DFT results

compound	symmetry	method	density [g/cm3]	energy relative to competing phases [meV atom⁻¹]	E_coh per atom [eV atom⁻¹]
monoclinic LaV₃O₉ (lanthanum vanadium oxide)	#11	r²SCAN	4.19	15	6.18